F-terminated α-quartz SiO2(0001) (9.7 F/nm²), etch step (*O)2SiF2 + CHF3(g) → (*O)SiF3 + *OCHF2 (CHF3 breaking the Si-O back bond), 1.44 nm² cell
functional: rev-vdW-DF2//r2SCAN+rVV10
remark: r2SCAN+rVV10 missed its lab check on barriers
forward barrier from the adsorbed state: 2.89 eV
ΔETS vs. isolated reactants: 2.72 eV
reverse barrier: 1.40 eV
overall energy barrier (largest rise from any state to a later one): 2.89 eV